DFT results

| formula | space group | case | theory | computed minimum direct band gap [eV] |
|---|---|---|---|---|
| TiSi₂C₃ | #156 | uniaxial strain ∥ [0001]: -3%, transverse dimensions constant | evGW0@r²SCAN | 1.953 |